Computed values

| formula | symmetry | theory | result |
|---|---|---|---|
| tetragonal Sn₃Ni₄La₂Ge | P4̄m2, #115 | r2SCAN | main component Vzz of the EFG tensor at La 2.66 ×10²¹ V/m²; asymmetry parameter of the electric field gradient at La 0.45; La quadrupolar coupling constant CQ (absolute value) 13.3 MHz; highest zero-field quadrupole resonance frequency of the La nuclei 2.78 MHz; main component Vzz of the EFG tensor at Ge -8.45 ×10²¹ V/m²; asymmetry parameter of the electric field gradient at Ge 0.00 |
| tetragonal Cd₂Cs₃Br₂Cl₅ | I4/mmm, #139 | r2SCAN+rVV10 | main component Vzz of the EFG tensor at Cd -2.33 ×10²¹ V/m²; asymmetry parameter of the electric field gradient at Cd 0.00; main component Vzz of the EFG tensor at Br 17.1 ×10²¹ V/m²; asymmetry parameter of the electric field gradient at Br 0.00; Br quadrupolar coupling constant CQ (absolute value) 128 MHz; highest zero-field quadrupole resonance frequency of the Br nuclei 63.8 MHz |
| monoclinic Au₄Ba₃Ge₂ | C2/m, #12 | r2SCAN | main component Vzz of the EFG tensor at Ge -7.74 ×10²¹ V/m²; asymmetry parameter of the electric field gradient at Ge 0.33; Ge quadrupolar coupling constant CQ (absolute value) 36.7 MHz; highest zero-field quadrupole resonance frequency of the Ge nuclei 6.06 MHz |
| tetragonal Ga₁₂CuY₃ | P4/mmm, #123 | r2SCAN | main component Vzz of the EFG tensor at Cu -0.23 ×10²¹ V/m²; asymmetry parameter of the electric field gradient at Cu 0.00; Cu quadrupolar coupling constant CQ (absolute value) 1.25 MHz; highest zero-field quadrupole resonance frequency of the Cu nuclei 0.625 MHz |
| monoclinic NaRb₂Br₃ | C2/c, #15 | r2SCAN+rVV10 | main component Vzz of the EFG tensor at Rb -1.33 ×10²¹ V/m²; asymmetry parameter of the electric field gradient at Rb 0.98; Rb quadrupolar coupling constant CQ (absolute value) 4.28 MHz; highest zero-field quadrupole resonance frequency of the Rb nuclei 2.46 MHz; main component Vzz of the EFG tensor at Na 0.41 ×10²¹ V/m²; asymmetry parameter of the electric field gradient at Na 0.89 |
| tetragonal OsK₂CsO₄ | I4̄m2, #119 | r2SCAN | main component Vzz of the EFG tensor at Cs 5.81 ×10²¹ V/m²; asymmetry parameter of the electric field gradient at Cs 0.23; Cs quadrupolar coupling constant CQ (absolute value) 0.482 MHz; highest zero-field quadrupole resonance frequency of the Cs nuclei 0.103 MHz; main component Vzz of the EFG tensor at O 10.0 ×10²¹ V/m²; asymmetry parameter of the electric field gradient at O 0.21 |
| ScGaO3 | C2/c | r2SCAN | main component Vzz of the EFG tensor at Ga -4.14 ×10²¹ V/m²; asymmetry parameter of the electric field gradient at Ga 0.19; Ga quadrupolar coupling constant CQ (absolute value) 17.1 MHz; highest zero-field quadrupole resonance frequency of the Ga nuclei 8.60 MHz |
| orthorhombic GaBa₂GeAs | Pmmn, #59 | r2SCAN+rVV10 | main component Vzz of the EFG tensor at As 14.2 ×10²¹ V/m²; asymmetry parameter of the electric field gradient at As 0.68; As quadrupolar coupling constant CQ (absolute value) 107 MHz; highest zero-field quadrupole resonance frequency of the As nuclei 57.2 MHz |